Computed values

Within r2SCAN, the Sc_{Ga}–F_{N} pair in wurtzite GaN (space group P63mc) (total spin moment of 1 μB in the +1 charge state and 0 μB in the 0 charge state) (remark: one charge is never the lowest (negative U); it has rearranged away from the named sites; such values missed their lab check) is found to have an E(q = +1, R_eq of q = 0) − E(q = +1, R_eq of q = +1) of 1.22 eV, a S_HR in charge state +1, from the geometry of charge state 0 of 53, a ħω_eff, charge state q = +1, along the +1/0 configuration coordinate of 21 meV, an E(q = 0, R_eq of q = +1) − E(q = 0, R_eq of q = 0) of 0.85 eV, a S_HR in charge state 0, from the geometry of charge state +1 of 35 and a ħω_eff, charge state q = 0, along the +1/0 configuration coordinate of 21 meV.
Within LAK on r2SCAN geometries, a Ga atom (bonded to 4 O; 3.97 Å from the defect) at an O vacancy holding one H (charge -1; as H on metal; the missing O was bonded to 3 Ga; nearest metals Ga at 1.5 Å, Ga at 1.9 Å, Ga at 2.0 Å, Zn at 2.5 Å and Zn at 3.4 Å) in amorphous Ga-Zn oxide (Ga:Zn = 1:2) (remark: such values missed their lab check; a learned potential made the glass; it may ionize in a larger cell; metals trap two of the electrons, and in HSE06 such forms are almost never as stable as charge +1) is found to have a C_Q (e²qQ/h) of ⁷¹Ga of 23.7 MHz.
The point defect F_{Te} in ordered Mg0.75Cd0.25Te (space group P-43m) (ordered alloy) was studied in DD-RSH-CAM (remark: this method missed its lab check), where its highest stable defect charge state equals 1 e and its lowest stable charge state q equals -1 e.
An O atom (bonded to 2 Ge of the surface) of reacted RuO4 (split into GeHO3Ru (with GeH from the slab, on Ge) and O (on Ge)) on Ge(100)-(2×1), with one H on each dimer atom (coverage 0.78 per nm²) was studied in HSE06 ΔSCF on r2SCAN+rVV10 geometries (remark: its lab check passed, but had no case like this; other products may be lower), where its binding energy E_b of the oxygen 1s level with respect to the vacuum level of the surface without adsorbates (calibrated to one measured line) equals 534.27 eV.
Within DD-r2SCAN, the V_{O}–Zr_{La} pair in hexagonal La2O3 (space group P-3m1) (most favourable atomic arrangement for each defect charge) (remark: not checked against measurements) is found to have a P_min (q = +3, E_F at VBM), lowest principal value of the elastic dipole tensor P_ij (P > 0 for expansion) of -9.1 eV, an elastic dipole P_mid (intermediate eigenvalue, positive for outward expansion of the crystal), charge +3, E_F = VBM of -8.8 eV and a largest principal value of the elastic dipole tensor in charge state +3 with the Fermi level at the VBM (positive for lattice expansion) of 1.1 eV.
C on Si's site next to interstitial Cl in diamond cubic Si (space group Fd-3m) (net spin 1 μB at charge 0 and 0 μB at charge -1, in a metastable form at charge -1) was studied in HISS + one-dimensional multiphonon theory with HSE06 coupling (remark: one charge would lose its carrier to a band; such values missed their lab check badly, and real capture can be far faster), where its electron-capture cross section of the 0 charge state at room temperature, direct multiphonon process equals 2.3e-16 cm².
The recoil ejection of O from the surface of amorphous Al2O3 bearing F, in a rearranged configuration (1.11 nm² slab at 0 K, O launched along the outward normal from 2.28 Å below the top atom, 2 bonds to substrate Al) was studied in r2SCAN (remark: a learned potential made the glass; on a coarse k-mesh that may miss the band edges), where its calculated energy gap of the slab prior to the recoil event equals 4.74 eV.
A surface Zr atom (bonded to 6 O, and to Cl of the adsorbate; 1.4 Å below the adsorbate-free surface's top heavy atom) beside intact adsorbed SiH2Cl2 on bare (-111) surface of monoclinic ZrO2 (adsorbed at an areal density of 0.75/nm²) was studied in r2SCAN+rVV10 (remark: at best metastable, as a reacted form is lower), where its d_min(Zr–O) equals 2.10 Å, its longest Zr–O bond length equals 2.18 Å and its Zr–Cl(ads) bond length equals 2.86 Å.